Crystal	Functional	Shortest Nb–Si bond length between adsorbate and surface [Å]	Nearest-neighbor distance from adsorbate Nb to surface Nb [Å]	Shortest C–Si bond length between adsorbate and surface [Å]	Shortest C–Nb bond length between adsorbate and surface [Å]	Intra-adsorbate Nb–C bond length [Å]	Largest C-H bond length inside the adsorbate [Å]
Nb(CH2) surface species on a NbSi2(10-12) slab with silicon termination	rev-vdW-DF2	2.46	3.01	1.90	2.45	2.33	1.12